Calculated properties

At the rev-vdW-DF2 level, RhCl(CO)2* + Si* → Rh(CO)2* + SiCl* on Rh(211) predosed to 3.7 Si per nm² (in-plane cell area 1.07 nm²) shows a d_TS(Rh-Cl), breaking bond of 3.51 Å, a Cl-Si bond length in the transition state (forming bond) of 2.65 Å, a magnitude of the TS imaginary frequency with the slab atoms held fixed of 58 cm-1, a net atomic Bader charges summed over the adsorbate in the transition state of -0.48 e and a zero-point energy correction to the forward activation energy of -0.02 eV.